Simulation summary

## α-cristobalite SiO2(101) with a single-silanol density of 4.9 nm⁻², band of the O-H stretch of weakly hydrogen-bonded OH bonded to Si (one mode per cell) at the reacting site before the step O-H* + Si(nPr)Cl3 → O-SiCl3* + C3H8, slab model with a cell area of 1.6 nm²
DFT-PBEsol results
mean length of the stretching bonds: 0.985 Å

## otherwise H-covered Si(001)-2×1, band of the Si-Si stretch of SiH3 bonded to Si (mixed with the motion of the slab's own bonds; one mode per cell) at the reacting site after the step Si2H6(g) → SiH3* + SiH3* (at neighbouring atoms of two dimers in one row (bare Si and bare Ge)), 2.4 nm² cell
r2SCAN+rVV10 results
remark: the product may have lower forms
mean length of the stretching bonds: 2.348 Å
Cartesian force constant between the bond's two atoms (along the bond): 8.7 eV/Å²